{"compound": "trigonal InBiCl6", "space_group": "P312, no. 149", "method": "BEEF-vdW", "V/N [Å³/atom]": 31.8}